Computed values

Formula & Space group & Method & Result \\
\hline
CaLaAgSe3 & P21/m & PET-OMat-S (machine-learned potential) & Hill-averaged shear modulus G_H 23.73 GPa; polycrystalline Young's modulus (Hill) 60.75 GPa; Poisson's ratio from the Hill-averaged bulk and shear moduli 0.280; longitudinal acoustic velocity (polycrystalline average) 3.770 km/s; v_t (polycrystal) 2.084 km/s; Debye temperature derived from elastic moduli 231.8 K \\
K4OCl2 & I4/mmm & N12 & Hill-averaged shear modulus G_H 10.31 GPa; polycrystalline Young's modulus (Hill) 25.67 GPa; C11 38.94 GPa; C12 4.27 GPa; C13 7.98 GPa \\
HfTaB4 & Immm & MACE-MPA-0 (machine-learned potential) & Hill-averaged shear modulus G_H 236.8 GPa; polycrystalline Young's modulus (Hill) 553.8 GPa; Poisson's ratio from the Hill-averaged bulk and shear moduli 0.170; longitudinal acoustic velocity (polycrystalline average) 7.163 km/s; v_t (polycrystal) 4.518 km/s; Debye temperature derived from elastic moduli 696.3 K \\
Al6N5As & P31m & DFT (PBEsol) & Hill-averaged shear modulus G_H 93.13 GPa; polycrystalline Young's modulus (Hill) 235.4 GPa; C11 298.2 GPa; C12 114.6 GPa; C13 86.65 GPa \\
MgAg2GeS2Se2 & Fmm2 & DFT (PBEsol) & Hill-averaged shear modulus G_H 15.56 GPa; polycrystalline Young's modulus (Hill) 42.93 GPa; Poisson's ratio from the Hill-averaged bulk and shear moduli 0.379; longitudinal acoustic velocity (polycrystalline average) 4.112 km/s; v_t (polycrystal) 1.814 km/s \\
Ba2HFCl2 & P-4m2 & DFT (PBEsol) & Hill-averaged shear modulus G_H 20.17 GPa; polycrystalline Young's modulus (Hill) 52.36 GPa; C11 74.04 GPa; C12 24.52 GPa; C13 33.43 GPa \\
Zn3Mg2S4Se & I-4m2 & MACE-MPA-0+D3(BJ) (machine-learned potential) & Hill-averaged shear modulus G_H 21.86 GPa; polycrystalline Young's modulus (Hill) 59.11 GPa; C11 109.4 GPa; C12 31.42 GPa; C13 57.81 GPa; C33 86.58 GPa \\
AlCdSbSe & R3m & PET-OMAD-S (machine-learned potential) & Hill-averaged shear modulus G_H 20.43 GPa; polycrystalline Young's modulus (Hill) 53.92 GPa; C11 81.63 GPa; C12 35.41 GPa; C13 31.42 GPa; C33 88.96 GPa \\
InHgCsBr6 & P312 & DFT-LDA & Hill-averaged shear modulus G_H 4.51 GPa; polycrystalline Young's modulus (Hill) 12.40 GPa; C11 27.77 GPa; C12 16.59 GPa; C13 14.02 GPa \\
HfMgLi2Se4 & P2/m & PET-OMAD-S+D3(BJ) (machine-learned potential) & Hill-averaged shear modulus G_H 34.45 GPa; polycrystalline Young's modulus (Hill) 84.36 GPa; Poisson's ratio from the Hill-averaged bulk and shear moduli 0.224; longitudinal acoustic velocity (polycrystalline average) 4.060 km/s; v_t (polycrystal) 2.421 km/s; Debye temperature derived from elastic moduli 300.0 K \\
AuSr2P & R3m & BLYP & Hill-averaged shear modulus G_H 15.49 GPa; polycrystalline Young's modulus (Hill) 39.97 GPa; structural energy difference relative to the Fm-3m form -8.44 meV per atom; Poisson's ratio from the Hill-averaged bulk and shear moduli 0.290; longitudinal acoustic velocity (polycrystalline average) 3.242 km/s \\
TiCu2Li2S4 & I-42m & PET-MAD-S 1.6 (machine-learned potential) & Hill-averaged shear modulus G_H 20.38 GPa; polycrystalline Young's modulus (Hill) 52.84 GPa; C11 94.30 GPa; C12 26.62 GPa; C13 28.10 GPa; C33 50.87 GPa \\
Ga2Al2PSb3 & P3m1 & PET-MAD-S 1.6 (machine-learned potential) & Hill-averaged shear modulus G_H 32.98 GPa; polycrystalline Young's modulus (Hill) 83.03 GPa; C11 103.6 GPa; C12 39.14 GPa; C13 26.67 GPa; C33 124.0 GPa \\
Ba2MgP2 & Cmc21 & PET-MAD-S 1.6+D3(BJ) (machine-learned potential) & Hill-averaged shear modulus G_H 25.64 GPa; polycrystalline Young's modulus (Hill) 63.62 GPa; Poisson's ratio from the Hill-averaged bulk and shear moduli 0.241; longitudinal acoustic velocity (polycrystalline average) 4.337 km/s; v_t (polycrystal) 2.534 km/s; Debye temperature derived from elastic moduli 269.2 K \\
CaSiO2S & P4mm & SevenNet-l3i5 (machine-learned potential) & Hill-averaged shear modulus G_H 76.02 GPa; polycrystalline Young's modulus (Hill) 187.5 GPa; C11 211.1 GPa; C12 97.25 GPa; C13 62.19 GPa; C33 194.0 GPa \\
Mn4TiSc & F-43m & SevenNet-0 (machine-learned potential) & Hill-averaged shear modulus G_H 36.32 GPa; polycrystalline Young's modulus (Hill) 102.2 GPa; C11 219.7 GPa; C12 164.8 GPa; C44 43.77 GPa; Poisson's ratio from the Hill-averaged bulk and shear moduli 0.407 \\